KNaCl2 [P-3m1], -0.75% biaxial strain in the (0001) plane; rev-vdW-DF2; calculated direct band gap 4.868 eV
ordered Sn0.25Si0.75C [P3m1, no. 156], (0001) in-plane biaxial strain of +3%; GW (G0W0@PBE); calculated direct band gap 3.373 eV
Li2TaNbO6 [C2], -1.5% biaxial strain in the (001) plane; HSE06@PBE; calculated direct band gap 5.643 eV
33R-SiC [R3m], -1.6% uniaxial strain along [0001]; r²SCAN; calculated direct band gap 3.582 eV [experiment: unstrained SiC (cubic, F-43m): smallest direct gap 6.0 eV (300 K)]
BaSc2ZrO6 [P4/mmm, no. 123], in the unit cell of BaAl2ZrO6; HSE03; calculated direct band gap 2.366 eV
NaYZr2O6 [Fm-3m, no. 225]; mBJ; calculated direct band gap 3.154 eV
β-Li3PO4, under 3 GPa; HSE; calculated direct band gap 8.320 eV [experiment: Li3PO4 (γ, Pnma) at ambient pressure: band gap 8.0 eV (single crystal)]
MgZnSn2O6 [R3, no. 146]; HSE; calculated direct band gap 3.879 eV